| compound | system | theory | Seebeck coefficient at 900 K (doping 1e+18 per cm³) [μV/K] | Seebeck coefficient at 900 K (doping 1e+19 per cm³) [μV/K] | Seebeck coefficient at 900 K (doping 1e+20 per cm³) [μV/K] | Seebeck coefficient at 900 K (doping 1e+21 per cm³) [μV/K] |
|---|---|---|---|---|---|---|
| natisite-type lithium titanium silicate | electrons as charge carriers | HSE06 with spin–orbit coupling | -804 | -606 | -408 | -212 |
| lisiguangite (BiCuPtS3) | electrons as charge carriers | HSE06 with spin–orbit coupling | -404 | -452 | -268 | -115 |